Simulation summary

Q: What does r²SCAN give for trigonal Cu$_2$ScYGe$_2$ (P3m1)?
A: The density of states within about 0.2 eV of the Fermi level is 0.174 states/eV per atom.

Q: What does GGA-PBEsol give for trigonal Al$_2$Pt$_2$Ir (P$\bar{3}$m1) (under 5 GPa)?
A: The density of states within about 0.2 eV of the Fermi level is 0.233 states/eV per atom.

Q: What does WC give for orthorhombic TaB (Cmcm)?
A: The density of states within about 0.2 eV of the Fermi level is 0.214 states/eV per atom and the mean Fermi velocity is 6.505 10⁵ m/s.

Task: estimate the r²SCAN result for Ca2CuSi (Fm-3m).
Answer: density of states within about 0.2 eV of the Fermi level 0.420 states/eV per atom, mean Fermi velocity 5.335 10⁵ m/s, Drude plasma energy (mean over directions) 4.255 eV and resistivity times mean free path, ρλ (mean over directions) 15.86 10⁻¹⁶ Ω m²